Computed values

Within r²SCAN, the W–Sr complex (WHf–SrHf) in monoclinic HfO<sub>2</sub> (charge state 0) (remark: such values missed their lab check) is found to have an initial-state O 1s core-level shift ΔE<sub>B</sub> with respect to the perfect crystal for the atom at 1.3 Å from the defect centre of 0.63 eV, an initial-state O 1s core-level shift ΔE<sub>B</sub> with respect to the perfect crystal for the atom at 1.4 Å from the defect centre of 1.12 eV, an initial-state O 1s core-level shift ΔE<sub>B</sub> with respect to the perfect crystal for the atom at 2.4 Å from the defect centre of 1.23 eV, an initial-state ΔE<sub>B</sub>(O 1s), defective minus perfect crystal, for a single atom 2.7 Å from the defect centre (lower signed value of 2 site types there) of -0.75 eV, an initial-state O 1s core-level shift (CLS, binding-energy scale) from pristine bulk for one atom in the shell 2.7 Å from the defect center, higher in value of the shell's 2 site classes of 0.12 eV and an initial-state O 1s core-level shift ΔE<sub>B</sub> with respect to the perfect crystal for the atom at 2.8 Å from the defect centre of -0.30 eV.

The Zr–Ge complex (ZrLa–GeLa) in hexagonal La<sub>2</sub>O<sub>3</sub> (P-3m1, no. 164) (charge state -2) was studied in r²SCAN (remark: such values missed their lab check), where its initial-state ΔE<sub>B</sub>(O 1s), defective minus perfect crystal, for a single atom 1.8 Å from the defect centre (lower signed value of 2 site types there) equals -0.15 eV, its initial-state O 1s core-level shift (CLS, binding-energy scale) from pristine bulk for one atom in the shell 1.8 Å from the defect center, higher in value of the shell's 2 site classes equals 0.02 eV, its initial-state O 1s core-level shift ΔE<sub>B</sub> with respect to the perfect crystal for the atom at 3.1 Å from the defect centre equals 0.14 eV, its initial-state O 1s core-level shift ΔE<sub>B</sub> with respect to the perfect crystal for the atom at 3.2 Å from the defect centre equals 0.10 eV, its initial-state ΔE<sub>B</sub>(O 1s), defective minus perfect crystal, for a single atom 3.3 Å from the defect centre (lower signed value of 2 site types there) equals -0.43 eV and its initial-state O 1s core-level shift (CLS, binding-energy scale) from pristine bulk for one atom in the shell 3.3 Å from the defect center, higher in value of the shell's 2 site classes equals 0.08 eV.